Simulation summary

1. rhombohedral HfMoCN in R3m: PBEsol formation enthalpy -0.84 eV atom⁻¹
2. WNi7 in Fm-3m: r²SCAN formation enthalpy 0.06 eV atom⁻¹
3. Ta3CrW2C3 in P3m1: LDA (remark: doubtful: it includes the strain energy of another functional's geometry) formation enthalpy -0.36 eV atom⁻¹
4. Cr3Mg4Al4 in Cm: PBEsol formation enthalpy 0.22 eV atom⁻¹
5. rhombohedral CaPbC2O6 in R-3: MACE-MPA-0 (machine-learned potential) formation enthalpy -2.01 eV atom⁻¹
6. tetragonal VCrPt6 in P4/mmm: BEEF-vdW formation enthalpy -0.34 eV atom⁻¹
7. cubic perovskite barium titanium oxide: RPA@r²SCAN formation enthalpy -3.36 eV atom⁻¹; vs experimental value: BaTiO3 (tetragonal, P4mm): formation enthalpy = -1641 kJ/mol
8. orthorhombic Ta3C in Cmcm: r²SCAN formation enthalpy -0.15 eV atom⁻¹
9. tetragonal TaAgGa2 in P4/mmm: r²SCAN formation enthalpy -0.04 eV atom⁻¹
10. hexagonal GaAl2Sb3 in P63mc: HSE06 formation enthalpy -0.26 eV atom⁻¹
11. Rb2ScAlF4Cl4 in I4/mmm: SG4 formation enthalpy -2.66 eV atom⁻¹
12. tetragonal Sc2AuIn8 in P4/mmm: MACE-MPA-0 (machine-learned potential) formation enthalpy -0.25 eV atom⁻¹